| crystal | symmetry | method | result |
|---|---|---|---|
| Na9U3Si4O20F2 | P2/m | r2SCAN+U | V$_{zz}$(Si) 2.58 ×10²¹ V/m²; silicon electric field gradient (EFG) asymmetry parameter 0.52; V$_{zz}$(F) 1.95 ×10²¹ V/m²; fluorine electric field gradient (EFG) asymmetry parameter 0.15 |
| Ba$_2$SrPt$_4$Sb$_3$ | P$\bar{4}$m2, No. 115 | r2SCAN+rVV10 | V$_{zz}$(Ba) -5.55 ×10²¹ V/m²; barium electric field gradient (EFG) asymmetry parameter 0.76; size of the Ba NMR quadrupolar coupling C$_Q$ 31.7 MHz; position of the highest-frequency peak in the barium NQR spectrum 17.3 MHz; V$_{zz}$(Sr) 9.37 ×10²¹ V/m²; strontium electric field gradient (EFG) asymmetry parameter 0.00 |
| MgAgZnGa$_2$ | Cmcm, No. 63 | DFT (r2SCAN) | V$_{zz}$(Zn) 1.05 ×10²¹ V/m²; zinc electric field gradient (EFG) asymmetry parameter 0.90; size of the Zn NMR quadrupolar coupling C$_Q$ 3.09 MHz; position of the highest-frequency peak in the zinc NQR spectrum 0.831 MHz; V$_{zz}$(Ga) 3.84 ×10²¹ V/m²; gallium electric field gradient (EFG) asymmetry parameter 0.57 |
| PbAl2O4 | Ama2 | DFT (r2SCAN) | V$_{zz}$(Pb) -30.1 ×10²¹ V/m²; lead electric field gradient (EFG) asymmetry parameter 0.03; V$_{zz}$(Al) 0.94 ×10²¹ V/m²; aluminum electric field gradient (EFG) asymmetry parameter 0.58; size of the Al NMR quadrupolar coupling C$_Q$ 3.33 MHz; position of the highest-frequency peak in the aluminum NQR spectrum 0.945 MHz |
| TiMnGe | P$\bar{6}$2m, No. 189 | DFT (r2SCAN) | V$_{zz}$(Ti) -1.37 ×10²¹ V/m²; titanium electric field gradient (EFG) asymmetry parameter 0.97; size of the Ti NMR quadrupolar coupling C$_Q$ 8.21 MHz; position of the highest-frequency peak in the titanium NQR spectrum 1.58 MHz; V$_{zz}$(Mn) 1.21 ×10²¹ V/m²; manganese electric field gradient (EFG) asymmetry parameter 0.34 |
| Cs$_2$TeI$_2$Br$_4$ | I4/mmm, No. 139 | r2SCAN+rVV10 | V$_{zz}$(I) 59.0 ×10²¹ V/m²; iodine electric field gradient (EFG) asymmetry parameter 0.00; size of the I NMR quadrupolar coupling C$_Q$ 982 MHz; position of the highest-frequency peak in the iodine NQR spectrum 295 MHz; V$_{zz}$(Br) 37.3 ×10²¹ V/m²; bromine electric field gradient (EFG) asymmetry parameter 0.05 |
| Ti$_2$Nb$_2$In | C2/m, No. 12 | DFT (r2SCAN) | V$_{zz}$(Ti) 1.72 ×10²¹ V/m²; titanium electric field gradient (EFG) asymmetry parameter 0.71; size of the Ti NMR quadrupolar coupling C$_Q$ 10.2 MHz; position of the highest-frequency peak in the titanium NQR spectrum 2.08 MHz; V$_{zz}$(Nb) 6.54 ×10²¹ V/m²; niobium electric field gradient (EFG) asymmetry parameter 0.32 |
| Cs$_2$TlPb$_2$F$_7$ | C2/m, No. 12 | DFT (r2SCAN) | V$_{zz}$(Pb) -7.07 ×10²¹ V/m²; lead electric field gradient (EFG) asymmetry parameter 0.52 |
| Ba$_2$In$_3$Ga$_4$Ge | P$\bar{4}$m2, No. 115 | DFT (r2SCAN) | V$_{zz}$(Ba) 2.00 ×10²¹ V/m²; barium electric field gradient (EFG) asymmetry parameter 0.39; size of the Ba NMR quadrupolar coupling C$_Q$ 11.4 MHz; position of the highest-frequency peak in the barium NQR spectrum 5.85 MHz; V$_{zz}$(Ge) -10.8 ×10²¹ V/m²; germanium electric field gradient (EFG) asymmetry parameter 0.00 |
| Ni5PdSbTe2 | I4mm | DFT (r2SCAN) | V$_{zz}$(Pd) -4.82 ×10²¹ V/m²; palladium electric field gradient (EFG) asymmetry parameter 0.00; size of the Pd NMR quadrupolar coupling C$_Q$ 76.9 MHz; position of the highest-frequency peak in the palladium NQR spectrum 23.1 MHz; V$_{zz}$(Sb) -3.75 ×10²¹ V/m²; antimony electric field gradient (EFG) asymmetry parameter 0.00 |
| La$_2$AgAuSn$_2$ | P3m1, No. 156 | DFT (r2SCAN) | V$_{zz}$(Ag) 8.64 ×10²¹ V/m²; silver electric field gradient (EFG) asymmetry parameter 0.00 |
| TmCu2Ge2 | I4/mmm | DFT (r2SCAN) | V$_{zz}$(Cu) -0.82 ×10²¹ V/m²; copper electric field gradient (EFG) asymmetry parameter 0.00; size of the Cu NMR quadrupolar coupling C$_Q$ 4.38 MHz; position of the highest-frequency peak in the copper NQR spectrum 2.19 MHz; V$_{zz}$(Ge) 5.13 ×10²¹ V/m²; germanium electric field gradient (EFG) asymmetry parameter 0.00 |